Computed values

DD-PBE0 on HSE06 geometries predicts that the C(O)–Sc(Zr) center in monoclinic ZrO2 (charge +1, spin 1, on the O site with 3 Zr at a mean 2.09 Å, about C1 symmetry, nucleus: O with 4 Zr at 2.12 to 2.33 Å, 2.59 Å from the atom with the most spin) has an isotropic ¹⁷O hyperfine coupling a of -11.1 MHz, an axial ¹⁷O hyperfine coupling b (A∥ = a + 2b) of -2.78 MHz, a quadrupole coupling eQVzz/h of ¹⁷O of -0.94 MHz and a net spin on the atom (in its Voronoi cell) of 0.040 electrons.

DD-r²SCAN gives Os(Ti) in antiferrodistortive TiSrO3 (total magnetic moment 3 μB for q = +1 and 2 μB for q = 0) (remark: depends on the cell's size; may include a distortion of the host itself) a mass-weighted displacement ΔQ between the charge states (+1/0) of 1.52 amu^½ Å and a largest displacement of an atom between the charge states (+1/0) of 0.08 Å.

r²SCAN ΔSCF on r²SCAN+rVV10 geometries predicts that an N atom (in C7H12HfNO; bonded to 2 C and Hf) of the adsorbed product of the step O-Hf(C5H5)(NMe2)2* + H2O → O-Hf(C5H5)(NMe2)(OH)* + HNMe2 (earlier: HfCp(NMe2)3 binds at O-H and loses NMe2 as HNMe2) on amorphous HfO2 with 6.7 OH groups/nm² (0.84 nm⁻² coverage) (remark: not checked against measurements; one small patch, and a learned potential made the glass; the product may have lower forms) has a core-level N 1s binding-energy shift (relative to N bonded to 2 C and Hf in gaseous HfCp(NMe2)3, a mean over 3 such atoms) of -0.89 eV, an initial-state part of the N 1s shift (relative to N bonded to 2 C and Hf in gaseous HfCp(NMe2)3, a mean over 3 such atoms) of -0.10 eV and a final-state (screening) part of the N 1s shift (relative to N bonded to 2 C and Hf in gaseous HfCp(NMe2)3, a mean over 3 such atoms) of -0.79 eV.

HISS predicts that As(Al) in alpha-Al2O3 (total magnetic moment 1 μB for q = +1 and 0 μB for q = 0) (remark: one charge is never the lowest (negative U); such values missed their lab check) has a vertical emission energy if radiative (electron capture at charge +1) of 3.61 eV, a vertical photoionization energy (electron release from charge 0) of 6.93 eV, a vertical emission energy if radiative (hole capture at charge 0) of 2.52 eV and a vertical photoionization energy (hole release from charge +1) of 5.83 eV.